{"formula": "4H-SiC", "case": "La_Si, 2a site at (0, 0, 0)", "xc": "HSE06", "transition level above valence band (+2/+1) [eV]": 0.24, "transition level below conduction band (+2/+1) [eV]": 2.90, "transition level above valence band (+1/0) [eV]": 0.53, "transition level below conduction band (+1/0) [eV]": 2.61, "transition level above valence band (0/-1) [eV]": 1.10, "transition level below conduction band (0/-1) [eV]": 2.05}
{"formula": "baddeleyite-type HfO2", "case": "Mg_Hf–Lu_Hf center", "xc": "PBE0", "remark": "the host may rearrange around Lu_Hf–Mg_Hf(-1)", "transition level above valence band (-1/-3) [eV]": 2.01}